Simulation summary

compound & system & functional & remark & ⁷¹Ga quadrupolar coupling constant C_Q [MHz] \\
\hline
amorphous InGaZnO4 quenched at 3 K/ps & Ga atom (bonded to 5 O; 2.01 Å from the defect) at an O vacancy (charge +2; the missing O was bonded to 2 In and 2 Ga; nearest metals Ga at 2.0 Å, Ga at 2.3 Å, In at 2.5 Å, In at 2.5 Å and Ga at 3.0 Å) & HSE06 on r²SCAN geometries & such values missed their lab check; a learned potential made the glass & 13.2 \\